Task: estimate the r2SCAN result for NiAs-type IrSb.
Answer: V/N 19.5 Å3/atom

Task: estimate the r2SCAN result for Y2ZnS (space group Cmcm).
Answer: V/N 22.4 Å3/atom

Q: What does r2SCAN give for Mg2CoNi2Zn5 (space group P4/mbm)?
A: The V/N is 14.0 Å3/atom.

Q: What does r2SCAN give for Ba3MoO6 (space group C2/m)?
A: The V/N is 16.9 Å3/atom.